Calculated properties

r2SCAN+rVV10 with HSE06 band edges predicts that the tetragonal CuBSe₂(101)/hexagonal MoTe₂(0001) heterojunction has a valence band lineup (CuBSe₂ measured from MoTe₂) of 0.283 eV and a conduction band lineup (CuBSe₂ measured from MoTe₂) of 1.42 eV. r2SCAN+rVV10 with HSE06 band edges gives the zinc-blende ZnTe(110)/cubic CsBr(110) heterojunction a valence band lineup (ZnTe measured from CsBr) of 0.895 eV and a conduction band lineup (ZnTe measured from CsBr) of -2.64 eV. r2SCAN+rVV10 with HSE06 band edges gives the orthorhombic PbO(100)/orthorhombic GeSe(100) heterojunction a valence band lineup (PbO measured from GeSe) of -0.727 eV and a conduction band lineup (PbO measured from GeSe) of 0.840 eV. r2SCAN+rVV10 with HSE06 band edges gives P61 In2Se3(10-10) on Fd-3m Ge(110) a valence band lineup (In₂Se₃ measured from Ge) of -1.67 eV and a conduction band lineup (In₂Se₃ measured from Ge) of -0.479 eV.